| formula | symmetry | case | theory | remark | result |
|---|---|---|---|---|---|
| La1 Mo1 N2 | P4/mmm | - | PBEsol+DMFT | - | largest lasting moment of a d shell in the paramagnet 0.178 μB; largest instantaneous moment of a d shell 1.736 μB; mass enhancement of the quasiparticles 1.154 |
| L12 TiPd3 | Pm-3m | Li substituting for Pd, 1 in 24 | DFT-HSE06 | - | density of states within about 0.4 eV of the Fermi level 0.659 states/eV per atom |
| Au1 Cu1 In2 Sn4 | P3m1 | neutral Cu-on-Sn antisite defect (next to 3 Au and 3 In), 32-atom simulation cell | DFT-PBEsol | - | density of states within about 0.4 eV of the Fermi level 0.457 states/eV per atom |
| Mn1 Na2 O4 Si1 | Pc | neutral O vacancy (site 2 of 4), vs. pure elements, 32 atoms/cell | DFT-PBEsol | - | formation energy 5.29 eV |
| Rh5Ge3 | Pbam | (100) surface, 13.5 Å film | DFT-PBEsol | - | surface energy 1.74 J/m2 |
| Ga1 Mg2 Pt9 | P4/mmm | neutral Ga-on-Mg antisite defect, 24-atom simulation cell | DFT-r2SCAN | - | mean outward shift of the defect site's first shell of neighbours -0.009 Å; largest shift of a host atom 0.048 Å |
| Al2 Co1 Cu1(1 1 0) slab | Fm-3m | slab thickness = 4.1 Å | DFT (LDA) | - | work function 4.87 eV |
| B2 Hf2 Mn1 | P4/mbm | - | DFT-HSE06 | - | calculated band gap 0.00 eV |
| Cu2 Hf2 Pd1 | P4/mbm | - | DFT-r2SCAN | - | formation energy -0.33 eV/atom |
| As1 I6 Mn1 Tl1(11-20) slab | P312 | slab thickness = 7.3 Å | DFT-HSE06 | - | electron affinity 3.65 eV |
| LaGaAl | P63/mmc | Ge substituting for Al, 1 in 8 | HSE12s | - | density of states within about 0.4 eV of the Fermi level 0.431 states/eV per atom |
| Br3 I1 Na1 | P-1 | - | TM | doubtful: it includes the strain energy of another functional's geometry | formation energy -0.86 eV/atom |
| Ir1 Sc1 Y1(0 0 1) slab | Pnma | slab thickness = 12.8 Å | DFT-r2SCAN | - | surface energy 1.20 J/m2 |
| Mg2 S4 Se1 Zn3(1 0 0) slab | I-4m2 | slab thickness = 5.8 Å | DFT-HSE06 | - | surface energy 0.53 J/m2 |
| Hf1 Pt4 Se10 | P-3m1 | neutral Pt self-interstitial, 45-atom simulation cell | DFT-r2SCAN | - | density of states within about 0.4 eV of the Fermi level 0.172 states/eV per atom |
| In3Al2As5 | C2/m | - | DFT-r2SCAN | - | lattice constant a 13.01 Å; lattice constant b 3.880 Å; lattice constant c 9.650 Å |
| Ag1 Y3 Zn2(1 0 1) slab | P4/mmm | slab thickness = 13.4 Å | DFT-r2SCAN | - | surface energy 1.39 J/m2 |
| Cu1 Nb5 Pt4(1 1 0) slab | P4/mmm | slab thickness = 3.9 Å | SG4 | - | calculated band gap 0.00 eV |
| Nb2 Ti1 | I4/mmm | - | DFT-r2SCAN | - | volume 17.7 Å³/atom |
| In1 O3 Y1(0 0 1) slab | Pnma | slab thickness = 5.5 Å | SG4 | doubtful: it includes the strain energy of another functional's geometry | surface energy 1.27 J/m2 |
| Fe2 Ga3(0001) slab | P-3m1 | slab thickness = 4.9 Å | DFT-HSE06 | - | calculated band gap 0.00 eV |
| Mg1 Mn1 Pt1 Rh1(1 1 0) slab | F-43m | slab thickness = 4.3 Å | DFT-r2SCAN | doubtful: it includes the strain energy of another functional's geometry | surface energy 1.70 J/m2 |
| La1 Mg2 Si2 | I4/mmm | Si-site As, 4.17% As doping | DFT-PBEsol | - | density of states within about 0.4 eV of the Fermi level 0.426 states/eV per atom |
| Ti4NbAl11 | P4mm | - | DFT-HSE06 | - | density of states within about 0.4 eV of the Fermi level 0.312 states/eV per atom |
| Cr1 S6 Sc3 | R-3 | S-site Br, 16.7% Br doping | DFT (LDA) | - | net spin moment of the cell 4 μB; largest spin moment on one atom 3.824 μB |
| Ge1 S1 Se3 Sn1 | C2/m | - | HISS | - | calculated widest gap near the Fermi level 0.833 eV; calculated gap between filled and empty levels 0.833 eV |
| B1 C1 Li1(11-20) slab | P6₃/mmc | slab thickness = 5.5 Å | vdW-DF-cx | - | ionization energy 4.24 eV |
| C1 Ge2(1 1 0) slab | I4₁/amd | slab thickness = 7.4 Å | HISS | doubtful: it includes the strain energy of another functional's geometry | surface energy 1.86 J/m2 |
| C1 Cr2 Zn1 | P6₃/mmc | - | r2SCAN-L | doubtful | largest spin moment on one atom 0.648 μB |
| I2 Pd1 Se6 | P-1 | 2D slab, 3L | rVV10 | doubtful | hole mass (harmonic mean over directions) 1.559 m_e |
| Cs1 F1 I1 | I4/mmm | - | DFT-HSE06 | - | calculated smallest direct gap 2.988 eV |
| Ge3 Sn1(11-20) slab | R-3 | slab thickness = 10.3 Å | DFT-r2SCAN | - | mean distance to the nearest neighbour 2.543 Å; distance between the film's outermost nuclei 9.606 Å; shortest distance between two atoms 2.465 Å |